Q: What does ωB97M-V/SMD//B3LYP-D4 with no outer waters give for the monocation [Ti(H₂PO₄)(OH)(H₂O)₄]⁺ in water solution (octahedral, doublet, ligand bound by 1 phosphoryl O, protonated at phosphoryl O ×2; ligand, in any protonation state: phosphate)?
A: The intrinsic atomic orbital charge on Ti is 1.38 e, the intrinsic atomic orbital charge on the H2PO4 ligand is -0.62 e, the intrinsic atomic orbital charge on the hydroxide ligand is -0.39 e, the mean intrinsic atomic orbital charge per water ligand is 0.16 e, the intrinsic atomic orbital charge on the most positive H is 0.441 e and the spin population on Ti is 0.99.